* YAu4Zn2Al in R-3m, #166: r2SCAN aluminum 3p occupation number per atom 2.7, band center ε_3p − EF of occupied Al states -4.61 eV
* TiPd2Zn2In in P-3m1: r2SCAN ρλ figure of merit along the worst transport axis 18.5 ×10⁻¹⁶ Ω m²
* La3AuZn2 in P4/mmm, #123: r2SCAN free-carrier plasma energy without interband screening 4.11 eV, lowest of the three principal unscreened plasma energies 3.53 eV, ħω of the lowest plasmon 11.73 eV, plasmonic figure of merit −ε′/ε″ at 633 nm 0.32, solar energy absorption of an opaque layer 37 %, visible light transmittance of a 10 nm film 24 %
* Mn2PtSe6 in C2/m: r2SCAN+rVV10 elastic modulus c11 46.0 GPa, elastic modulus c12 21.5 GPa, elastic modulus c13 36.5 GPa, elastic modulus c22 118 GPa, elastic modulus c23 22.6 GPa, elastic modulus c33 58.2 GPa